First-principles data

When the band of the antisymmetric Si-O stretch of OH bonded to Si (one mode per cell) at the reacting site after the step Si-O-H* + HfCl4 → Si-O-HfCl3* + HCl (earlier: SiCl4 binds at O-H and loses Cl as HCl, then H2O replaces the grafted group's Cl with OH, releasing HCl (three times)) on OH-terminated α-cristobalite SiO2(101) with 4.9 single Si-OH groups per nm² (supercell cross-section 1.6 nm²) is calculated with rev-vdW-DF2 (remark: not checked against measurements; the product may have lower forms), the absolute IR intensity A per cell (E-field perpendicular to the surface) is 11 km/mol. We ran r²SCAN+rVV10 on the band of the Hf-O stretch of OH bonded to Hf (mixed with the torsion of OH bonded to Hf; one mode per cell) at the reacting site before the step OH* + MeSO3H → O3SMe* + H2O on hydroxylated monoclinic HfO2(-111), with 2.3 terminal OH and 2.3 bridging OH per nm² (1.3 nm² cell) (remark: not checked against measurements) and found that its absolute IR intensity A per cell (E-field perpendicular to the surface) is 2.7 km/mol.